Calculated properties

- CdSnSCl2 [Cmcm], sheet, 2 layers: HSE12s theoretical smallest valence-to-conduction band gap at the same k-point 3.506 eV, directional harmonic mean hole mass ⟨1/mh*⟩⁻¹ 3.356 m₀
- Cr4N [Fdd2, #43]: PBEsol+DMFT largest paramagnetic-state d-shell local moment at long times 0.479 μ_B, max. instantaneous d moment 2.138 μ_B, m*/m_band 1.491
- KCdSbCl6 [P312, #149]: N12 (remark: doubtful: it includes the strain energy of another functional's geometry) heat of formation -1.2 eV atom⁻¹
- Mg3La4Y [P4/mmm], (110) surface, 8.2 Å film: DFT (PBEsol) E_surf 0.9 J/m2
- Mg3Y3RhPd2 [P31m], neutral B interstitial, 27-atom cell, from the pure elements: DFT (PBEsol) defect formation energy 1.2 eV
- Pb3Sn2S5 [Immm, #71], neutral Pb vacancy (V_Pb) (site 2 of 2), 30-site supercell: r2SCAN meta-GGA average outward displacement of the defect's nearest neighbors 0.092 Å, maximum displacement of a host atom from its unrelaxed position 0.393 Å
- Hf2Mn3Ge4 [Fmmm, #69]: MACE-MPA-0 (machine-learned potential) heat of formation -0.4 eV atom⁻¹
- Sr2RuPt3Ge4 [P-4m2]: r2SCAN meta-GGA N(E) within ~0.4 eV of EF 0.399 states/eV per atom
- CsH2SI [P21/m]: HSE06 hybrid DFT theoretical widest gap in the density of states around EF 4.725 eV, theoretical E_LUMO − E_HOMO 4.725 eV
- Ag6InAl [R-3, #148], (11-20) surface plane, 3.8 Å slab: r²SCAN+SOC workfunction 4.3 eV
- SiGe3S4 [Cm]: HISS (remark: doubtful: it includes the strain energy of another functional's geometry) enthalpy of mixing ΔH_mix from the Cmc21 end members SiS and GeS -0.143 meV/atom
- Rh3In [Pmmn, #59], (0 0 1) surface plane, 9.5 Å slab: HSE06 hybrid DFT workfunction 4.5 eV
- V2WMoSi8 [P2/m, #10], substitutional Hf on the vanadium site (Hf_V) (site 2 of 2), site fraction 1/4: PET-OMat-S (machine-learned potential) substitution energy 0.8 eV
- TaMo3CN [Imm2, #44], (1 0 0) surface plane, 4.3 Å slab: MACE-MPA-0 (machine-learned potential) E_surf 2.1 J/m2
- Cu3Zn [C2/m, #12], neutral Cu antisite on the Zn site (Cu_Zn), Zn-rich case, periodic cell with 32 atoms: r²SCAN+D3(BJ)-ATM defect formation energy 0.4 eV
- Ta2NbMo5 [I4/mmm]: SG4 N(E) within ~0.2 eV of EF 0.534 states/eV per atom
- MnFeB2 [Amm2, #38], (0 1 0) surface plane, 7.2 Å slab: r2SCAN meta-GGA avg. NN distance rNN 1.951 Å, distance between the top and bottom atomic planes of the slab 5.901 Å, minimum nearest-neighbour distance 1.715 Å
- Nb6Mn3O11 [P-3m1, #164], neutral O vacancy (V_O) (next to 2 Mn and 2 Nb), 40-site supercell: r2SCAN meta-GGA (remark: not the ground state) average outward displacement of the defect's nearest neighbors -0.100 Å, maximum displacement of a host atom from its unrelaxed position 0.254 Å
- In4GaP5 [I-4], neutral In vacancy, 30-atom cell: r2SCAN meta-GGA average outward displacement of the defect's nearest neighbors -0.057 Å, maximum displacement of a host atom from its unrelaxed position 0.317 Å
- Au5CuBi4, (110)-oriented slab, approximately 12 Å thick, with P on the outermost Bi sites: HSE06 hybrid DFT workfunction 4.7 eV
- Cr3Ir [Pm-3n, #223], substitutional Ru on the Cr site (Ru_Cr), site fraction 1/24: DFT (PBEsol) substitution energy 0.3 eV
- Sc2FeC2 [C2/m, #12]: HSE06 hybrid DFT (remark: doubtful: it includes the strain energy of another functional's geometry) heat of formation -0.4 eV atom⁻¹
- Rh3CrAs4 [Pm, #6]: DFT (PBEsol) V/N 15 Å^3/atom
- WMo4S10 [Cm, #8], 2D sheet, 2 ML: rVV10 (remark: doubtful) IP 5.6 eV